Simulation summary

Within r2SCAN on r2SCAN+rVV10 geometries, a free-standing (0001) film of 7 cation layers cut from wurtzite (P63mc) AlN (2×2 cell, with 3 × (OH⁻ added on the positive face and H⁺ added on the negative face), doped with 1 Y for Al per 33 Å² cell, dopants in the outermost cation layer at the polarization's negative face) (remark: the same calculation in r2SCAN+rVV10 missed its lab check; includes a lasting rearrangement of the host) is found to have an Y segregation energy relative to the slab centre (negative if favourable) of -0.134 eV per Y.
a substrate-free ZrO2 film 6 cation layers thick, cut parallel to the (001) plane of the monoclinic P21/c crystal (p(2×1), clean surfaces, 1 Y on Zr sites plus 1 H interstitial per 54 Å², dopants one cation layer below the surface) was studied in LDA on r2SCAN+rVV10 geometries (remark: the same calculation in r2SCAN+rVV10 missed its lab check), where its Y segregation energy relative to the slab centre (negative if favourable) equals -0.642 eV per Y.
Within r2SCAN on r2SCAN+rVV10 geometries, a substrate-free Hf0.5Zr0.5O2 film 6 cation layers thick, cut parallel to the (-111) plane of the monoclinic P21/c crystal (Hf and Zr in alternate planes, bare, doped with 1 Y for Hf and 1 interstitial H per 44 Å² cell, dopants in the outermost cation layer) (remark: the same calculation in r2SCAN+rVV10 missed its lab check) is found to have an Y segregation energy relative to the slab centre (negative if favourable) of -1.727 eV per Y.